Calculated properties

clean amorphous InGaZnO₄ surface, surface In atom (bonded to 4 O, and to Cl of the adsorbate; 1.1 Å below the adsorbate-free surface's top heavy atom) beside intact adsorbed Si2Cl6, at a coverage of 0.86/nm² by PBEsol ΔSCF on r2SCAN+rVV10 geometries (remark: its lab check passed, but had no case like this; one small patch, and a learned potential made the glass; at best metastable, as a reacted form is lower) → In 3d5/2 relative binding energy (substrate line set to zero) 0.47 eV
bare InP(110), surface In atom (bonded to 2 P, and to 2 O of the adsorbate; 0.2 Å below the adsorbate-free surface's top heavy atom) beside reacted O3 (split into 3 × O (on In and P)), coverage 0.68 per nm² by PBEsol ΔSCF on r2SCAN+rVV10 geometries (remark: its lab check passed, but had no case like this; other products may be lower) → In 3d5/2 relative binding energy (substrate line set to zero) 0.35 eV
hydroxyl-terminated bixbyite In₂O₃(111) with 3.4 bridging OH groups per square nanometer, surface In atom (bonded to 5 O; 1.5 Å below the adsorbate-free surface's top heavy atom) beside the adsorbed product of the step O-H* + Hf(NEtMe)4 → O-Hf(NEtMe)3* + HNEtMe, at a coverage of 0.56/nm² by r2SCAN ΔSCF on r2SCAN+rVV10 geometries (remark: its lab check passed, but had no case like this; the product may have lower forms; less sure, as electrons probably drifted into a level that the hole pulls down) → In 3d5/2 relative binding energy (substrate line set to zero) 0.39 eV, In 3d5/2 final-state shift vs. the substrate line 0.01 eV
a-SiO₂ with OH coverage of 4.1 nm⁻², In atom (bonded to 3 Cl, and to O of the surface) of intact adsorbed InCl3, at a coverage of 0.69/nm² by r2SCAN ΔSCF on r2SCAN+rVV10 geometries (remark: not checked against measurements; one small patch, and a learned potential made the glass; the surface is metastable, as it has a lower form) → In 3d5/2 core-level shift with respect to In bound to 3 Cl atoms in gaseous InCl₃ -1.54 eV, initial-state term of ΔEB(In 3d5/2) relative to In attached to 3 Cl in InCl₃ gas -0.86 eV, In 3d5/2 final-state shift (screening part only) vs. In bonded to 3 Cl in InCl₃(g) -0.68 eV